Simulation summary

formula  case  method  remark  result
amorphous multicomponent oxide with In, Ga and Zn cations in a mole ratio of 1:3:6  O atom (bonded to 3 Zn at 1.86 to 1.92 Å) (the higher in coupling of 2 such), non-defective cell, melt-quench realization 1  r2SCAN with semicore states  such values missed their lab check; a learned potential made the glass  C_Q (e²qQ/h) of ¹⁷O 4.51 MHz
gaseous guan  name: the neutral radical of the N,N'-diisopropyl-2-dimethylamidoguanidinato ligand  r2SCAN-D4//ωB97X-D3(BJ)  not checked against measurements  IE_v 7.84 eV; AIE (cation rearranges) 5.55 eV; vertical EA 1.64 eV; vertical photodetachment energy of the anion 2.08 eV